DFT results

vdW-DF run on HfZrSn2O8 (P222) (remark: doubtful: the cell and its end members may not have kept one structure) finished: mixing enthalpy with respect to P-42m HfZr3O8 and P-42m HfSn3O8 = 0.773 meV/atom